DFT results

Task: estimate the GGA-PBEsol result for the step along [1-11] on the (110) surface of WSi2 (C11b structure, unreconstructed, one layer high, from the vicinal (3 2 -1) surface with terraces 9.8 Å wide, third lowest-energy edge termination in PBEsol at midway chemical potentials, whose least coordinated atom is W with 5 neighbours, with 1 fewer Si atom per period than the crystal and its terraces would have).
Answer: lowering of the step energy by relaxation (per period) 215 meV, number of missing neighbours per period (within 3.13 Å, beyond the terraces') 4, step period 4.52 Å and step height 2.27 Å

Q: What does GGA-PBEsol give for the [11̄1] step on the (110) surface of NiAl intermetallic (Pm3̄m) (obtained from the unreconstructed stepped (6 5 1̄) surface with single-layer steps and 12.9 Å terraces)?
A: The lowering of the step energy by relaxation (per period) is 169 meV, the number of missing neighbours per period (within 2.98 Å, beyond the terraces') is 4, the step period is 4.96 Å and the step height is 2.02 Å.

Q: What does GGA-PBEsol give for the [11̄0] step on the (110) surface of W (Im3̄m) (obtained from the unreconstructed stepped (7 7 2̄) surface with single-layer steps and 11.1 Å terraces)?
A: The lowering of the step energy by relaxation (per period) is 437 meV, the number of missing neighbours per period (within 3.28 Å, beyond the terraces') is 4, the step period is 4.46 Å and the step height is 2.23 Å.

Q: What does GGA-PBEsol give for the [11̄1] step on the (110) surface of Ta (Im3̄m) (obtained from the unreconstructed stepped (6 5 1̄) surface with single-layer steps and 14.7 Å terraces)?
A: The lowering of the step energy by relaxation (per period) is 135 meV, the number of missing neighbours per period (within 3.41 Å, beyond the terraces') is 2, the step period is 2.84 Å and the step height is 2.32 Å.

Task: estimate the GGA-PBEsol result for the [11̄1] step on the (110) surface of molybdenum silicide MoSi₂ (C11b structure, unreconstructed, one layer high, from the vicinal (4 3 -1) surface with terraces 13.7 Å wide, third lowest-energy edge termination in PBEsol at midway chemical potentials, whose least coordinated atom is Mo with 5 neighbours, with 1 fewer Si atom per period than the crystal and its terraces would have).
Answer: lowering of the step energy by relaxation (per period) 195 meV, number of missing neighbours per period (within 3.13 Å, beyond the terraces') 4, step period 4.52 Å and step height 2.26 Å

Task: estimate the GGA-PBEsol result for the densely packed, square-faceted A step on the (111) facet of Rh (Fm3̄m) (obtained from the unreconstructed stepped (335) surface with single-layer steps and 8.5 Å terraces).
Answer: lowering of the step energy by relaxation (per period) 69 meV, number of missing neighbours per period (within 3.20 Å, beyond the terraces') 2, step period 2.67 Å and step height 2.18 Å

Task: estimate the GGA-PBEsol result for the step along [1-11] on the (110) surface of Mo (Im-3m) (unreconstructed, one layer high, from the vicinal (4 3 -1) surface with terraces 8.9 Å wide).
Answer: lowering of the step energy by relaxation (per period) 162 meV, number of missing neighbours per period (within 3.25 Å, beyond the terraces') 2, step period 2.71 Å and step height 2.21 Å

Task: estimate the GGA-PBEsol result for B-steps, running along a close-packed direction with triangular microfacets, on the (111) surface of cobalt silicide CoSi₂ (CaF2 type, unreconstructed, intact Si-Co-Si terrace layer, step height 1 layer, vicinal plane (221), terrace width 10.8 Å, 3rd lowest-energy edge (PBEsol, midpoint μ), min. CN = 4 at Co, ΔN_Si = −1 per period vs. bulk + terraces).
Answer: lowering of the step energy by relaxation (per period) 113 meV, number of missing neighbours per period (within 2.76 Å, beyond the terraces') 3.33, step period 3.76 Å and step height 3.07 Å